Calculated properties

* In₃PSb₂ [P3m1, trigonal], Se replacing P (site 2 of 2), 1 of 6 replaced: DFT-HSE06 calculated gap between filled and empty levels 0.000 eV
* SrAuAs [P-6m2]: N12-SX calculated band gap 0.0 eV
* chalcopyrite CuInSe2 [I-42d], Ru substituting for In, 1 in 8: DFT-HSE06 (remark: doubtful: the run may have ended in a false, metastable or unconverged electronic or spin state) calculated gap between filled and empty levels 0.000 eV
* LiCuAg₂Cl₄ [I4̄2m, tetragonal]: SOGGA mean electron mass 0.33 m_e
* Mn₃Ge [P6₃/mmc, hexagonal]: HISS net moment 2.6 μB/atom; vs measured: Mn3Ge (D0_22, I4/mmm): saturation moment per atom 0.23 μB (298 K, composition Mn3.4Ge)
* Pb₅CdS₆ [C2/m, monoclinic], (010)-oriented surface, 12.3 Å thick film: EV93 electron affinity 2.5 eV
* NaBH4 [P42/nmc], Ga substituting for B, 1 in 8: DFT-r2SCAN (remark: doubtful) substitution energy 1.8 eV
* Co₆BGe₂ [P6̄2m, hexagonal]: PBEsol+DMFT largest lasting moment of a d shell in the paramagnet 0.502 μB, largest instantaneous moment of a d shell 1.485 μB
* Ca₂FeRu₃Si₂P₂ [C2, monoclinic]: DFT-r2SCAN volume 16 Å³/atom
* Ta₃Nb₄Mn [P4/mmm, tetragonal], (110)-oriented surface, 9.1 Å thick film: DFT-r2SCAN (remark: doubtful: the cells may be in different spin or electronic states, so their differences needn't come from the stated change) density of states within about 0.2 eV of the Fermi level 1.072 states/eV per atom
* Ba₂Se₃ [P1̄, triclinic], (001)-oriented surface, 19.5 Å thick film: DFT-r2SCAN electron affinity 2.4 eV
* BaFeNiP₂O₈ [R3, rhombohedral]: DFT-r2SCAN net moment 0.5 μB/atom
* Ta₂VMoC₂ [P3m1, trigonal], Zr replacing vanadium, 1 of 4 replaced: DFT-HSE06 substitution energy 0.1 eV
* Cs₂ZnSnTe₃Se [Cm, monoclinic]: DFT-r2SCAN bulk modulus 18 GPa
* ordered In₀.₈₇₅Ga₀.₁₂₅P₀.₈₇₅Sb₀.₁₂₅ [Cm, monoclinic], neutral P vacancy defect (site 4 of 7), 32-atom cell, μ_i = μ_i(pure element): DFT-r2SCAN (remark: doubtful) defect formation energy 2.4 eV
* Ba₃Fe₂SnO₉ [P4/mmm, tetragonal], neutral Ba vacancy defect (site 1 of 2), 30-atom cell, μ_i = μ_i(pure element): r²SCAN-L (remark: doubtful: it includes the strain energy of another functional's geometry) defect formation energy 8.3 eV
* Au₃InSbBi [P2₁/m, monoclinic], neutral Bi vacancy defect, 24-atom simulation cell: DFT-HSE06 density of states within about 0.4 eV of the Fermi level 0.345 states/eV per atom
* SrZn₂Al₅ [Immm, orthorhombic], (010)-oriented surface, 14.6 Å thick film: DFT-HSE06 density of states within about 0.2 eV of the Fermi level 0.315 states/eV per atom
* Ca₇CuPt₂O₁₂ [C2, monoclinic]: r²SCAN+D3(BJ) largest spin moment on one atom 0.626 μB
* TiMoGe₄ [F222, orthorhombic]: PET-MAD-S 1.6 (machine-learned potential) energy of formation -0.2 eV/atom
* CsLiHgSe₂ [C2/m, monoclinic]: DFT-HSE06 calculated widest gap near the Fermi level 2.937 eV, calculated gap between filled and empty levels 2.937 eV
* FrAg2CuSe2 [C2/m]: DFT-HSE06 calculated widest gap near the Fermi level 2.819 eV, calculated gap between filled and empty levels 2.819 eV
* ordered Sr₀.₅Ca₀.₅F [R3̄m, rhombohedral], O replacing F, 25% O doping: OFR2 (remark: doubtful: the average over energy may be far from the value at the Fermi level itself, and can even change the other way) density of states within about 0.4 eV of the Fermi level 0.257 states/eV per atom
* B₂PSb [R3m, rhombohedral], (112̄0)-oriented surface, 8.6 Å thick film: DFT-r2SCAN electron affinity 4.7 eV
* BaZn₂Sb₂ [P4/nmm, tetragonal], (100)-oriented surface, 5.0 Å thick film: DFT (LDA) (remark: doubtful) density of states within about 0.2 eV of the Fermi level 0.378 states/eV per atom
* ordered InP₀.₂As₀.₄Sb₀.₄ [Imm2, orthorhombic], (100)-oriented surface, 6.6 Å thick film: DFT-PBEsol surface energy 0.5 J/m2
* Cd4Zn3Se2Te5 [R3m], neutral Cd vacancy (next to 4 Te), 42-atom cell, from the pure elements: PBEsol+D3(BJ) (remark: doubtful: it includes the strain energy of another functional's geometry) defect formation energy 2.0 eV
* Sr₂CN₂F₂ [P3̄m1, trigonal]: DFT-PBEsol volume 17 Å³/atom
* Y2Sc3InN6 [Pm], Hf substituting for Sc (site 1 of 3), 1 in 6: DFT-HSE06 calculated widest gap near the Fermi level 1.179 eV, calculated gap between filled and empty levels 0.000 eV
* Ga3Al5P2As6 [R3m], In substituting for Al (site 4 of 5), 1 in 15: WC calculated widest gap near the Fermi level 1.110 eV, calculated gap between filled and empty levels 1.110 eV
* MgGePAs [I212121]: DFT (LDA) hole mass (harmonic mean over directions) 0.200 m_e
* HfTiGe [I4/mmm, tetragonal], (001)-oriented surface, 22.1 Å thick film: DFT-PBEsol surface energy 2.0 J/m2